With PBEsol, we obtain for SrTiF6 (space group R-3m) an elastic constant C33 of 124.7 GPa, an elastic constant C44 of 18.10 GPa, a Poisson's ratio (Hill average) of 0.369, a longitudinal speed of sound in a polycrystal of 4.684 km/s, a transverse speed of sound in a polycrystal of 2.136 km/s and an elastic Debye temperature of 306.1 K.
Calculations on NaAgGa2S4 (space group I-4) with PBEsol yield an elastic constant C33 of 55.46 GPa, an elastic constant C44 of 22.66 GPa, a Poisson's ratio (Hill average) of 0.368, a longitudinal speed of sound in a polycrystal of 4.492 km/s, a transverse speed of sound in a polycrystal of 2.051 km/s and an elastic Debye temperature of 246.1 K.